Computed values

Compound & Space group & Method & Remark & net magnetic moment μ [Bohr magnetons per atom] & experiment \\
\hline
C15 TaV$_2$ & - & BEEF-vdW & - & 0.00 & - \\
corundum-type Ti2O3 & R-3c & PBE+D3 & - & 0.00 & - \\
layered LiVO$_2$ & - & PBEsol & in its own antiferromagnetic order & 0.00 & - \\
filled skutterudite Fe4CeP12 & No. 204 & MS2 & - & 0.00 & - \\
hexagonal close-packed lutetium & - & vdW-DF-cx & - & 0.00 & - \\
scheelite gadolinium lithium fluoride & - & optB86b-vdW & - & 1.17 & - \\
tetragonal titanium beryllide & - & r²SCAN0 & - & 0.00 & - \\
LiTi$_2$O$_4$ spinel & - & rVV10 & - & 0.00 & - \\
C15 NbCo2 & Fd-3m & PBE+D3 & - & 0.00 & - \\
perovskite gadolinium scandate & - & r²SCAN+rVV10 & in its own antiferromagnetic order & 0.00 & - \\
α-scandium & - & RPBE & - & 0.47 & - \\
GaV4S8 & F-43m & r²SCAN+D3 & - & 0.38 & saturation moment per atom = 0.062 μB \\
L12 Fe$_3$Pt & No. 221 & LAK & - & 2.39 & saturation moment per atom = 2.2 μB (Cu3Au (L1_2) type, ordered, extrapolated to 0 K, magnetization) \\
C40 TaSi2 & P6422 & HSE06+D3 & - & 0.00 & - \\
A15 niobium-germanium & - & SCAN & - & 0.00 & - \\
Mn$_4$Nb$_2$O$_9$ & No. 165 & r²SCAN0 & in its own antiferromagnetic order & 0.00 & - \\
rock-salt ytterbium monophosphide & - & r2SCAN & in its own antiferromagnetic order & 0.00 & - \\
molybdenum tribromide & No. 59 & r2SCAN & in its own antiferromagnetic order & 0.00 & - \\
tetragonal cesium superoxide & - & revPBE+D3 & - & 0.33 & - \\
ytterbium hexaboride & No. 221 & vdW-DF-cx & - & 0.00 & - \\
Zr5Ge3 & P63/mcm & HSEsol & - & 0.00 & - \\
YbAgGe & No. 189 & revPBE & - & 0.00 & - \\
Heusler Rh$_2$MnSn & - & r²SCAN+rVV10 & - & 1.25 & saturation moment per atom = 0.775 μB (Heusler, 5 K) \\
Sc2Al & P63/mmc & HSE06+D3 & - & 0.20 & - \\